Calculated properties

- NbMo2N3 (P-6m2): PET-MAD-S 1.6 (machine-learned potential) energy of formation -0.7 eV per atom